Calculated properties

Sr3Cr2O8 in P1 by HSE06 -> computed band gap 2.27 eV
Cs2PoS2 in Cmc21 by r²SCAN+rVV10 -> energy of formation -1.01 eV per atom
Sc5Rh4Au in P4/mmm by r2SCAN -> computed band gap 0.00 eV
FeThCl6 in C2/c by r²SCAN+U+rVV10 shifted to the HSE06 gap -> onset of direct absorption at 1 per μm 4.61 eV, computed onset above band gap 0.84 eV, onset of direct absorption at 10 per μm 5.35 eV, direct absorption at 589 nm 0.00 per μm, efficiency of an ideal solar cell 0.5 μm thick by direct absorption 0.0 %
ErAu4 in I4/m by r2SCAN (remark: metallic, and in good metals electrons carry most of the heat) -> bulk over shear modulus 3.92, longitudinal sound speed 3.23 km/s, transverse sound speed 1.41 km/s, mean sound speed 1.59 km/s, Debye temperature 178 K, minimum lattice thermal conductivity 0.48 W/(m K)
La2RuAuIn in P21/m, ruthenium-99 Mössbauer spectra by r2SCAN -> isomer shift against Ru metal (Ru) -0.01 mm/s, quadrupole coupling (Ru) -1.23 mm/s, field gradient Vzz (Ru) -15.9 ×10²¹ V/m², field gradient's asymmetry (Ru) 0.17
Sc8PtGa2 in C2/m by r2SCAN -> elastic constant (C11) 89.3 GPa, elastic constant (C12) 51.8 GPa, elastic constant (C13) 55.0 GPa, elastic constant (C22) 127 GPa, elastic constant (C23) 60.4 GPa, elastic constant (C33) 113 GPa
BaCuGa3 in Cmcm by r2SCAN -> reflectance (450 nm) 50 %, reflectance (550 nm) 52 %, reflectance (633 nm) 57 %, reflectance (650 nm) 58 %